DFT results

formula  case  functional  remark  reactive adsorption energy from the gas (negative if exothermic) [eV]
HCl on a-HfO₂ with 6.7 F per nm²  coverage 0.84 per nm², reacted: split into Cl (on Hf) and H (on O), 1 Cl-H bond opened  RPBE-D3//r2SCAN+rVV10  not checked against measurements; one small patch, and a learned potential made the glass; the surface is metastable, as it has a lower form; other products may be lower  -1.15
H₂O₂ on clean amorphous InGaZnO₄  coverage 0.86 per nm², reacted: split into O2H (on Zn) and H (on O), 1 O-H bond opened  ωB97M-V//r2SCAN+rVV10  not checked against measurements; one small patch, and a learned potential made the glass; other products may be lower  -1.72